First-principles data

r2SCAN predicts that an O vacancy near the interface of SiO2 on the (0001) and (000-1) faces of 4H-SiC (3.1 Å into the amorphous SiO2 from interface 1, the Si face, (0001), of 4H-SiC against SiO2, total charge 0, reaction: Si-Si + H2O → Si-OH + H-Si) (remark: one path at one site in one model; a route with other bond changes is lower; more than one step, with one saddle converged; only H's modes are counted; not checked against measurements) has a ZPE correction to the forward barrier (H) of -0.149 eV, a change in forward barrier height due to zero-point energy, deuterated of -0.106 eV, a zero-point energy correction to the reverse barrier for hydrogen of -0.088 eV, a zero-point vibrational energy correction to the reverse activation barrier, deuterium isotope of -0.062 eV, a reaction ZPE change, products minus reactants, with ¹H of -0.061 eV and a zero-point energy correction to the reaction energy, with deuterium of -0.043 eV.